According to HSE06 ΔSCF on r2SCAN geometries, a Zn atom (neighbours O at 1.93, 1.94 and 1.99 Å; H at 1.72 Å; nearest metal Zn at 2.88 Å; 1.72 Å from the defect) at an O vacancy holding two H (charge 0; as two H on metals; the missing O was bonded to 2 In and 2 Zn; nearest metals Zn at 2.1 Å, In at 2.2 Å, Zn at 2.6 Å, In at 3.2 Å and Ga at 3.4 Å) in amorphous InGaZnO4 with a low mass density of 5.24 g cm⁻³ (remark: not checked against measurements; a learned potential made the glass; includes a lasting rearrangement of the glass) has a ΔE_B(Zn 2p) with respect to the pristine-film Zn average of -0.12 eV.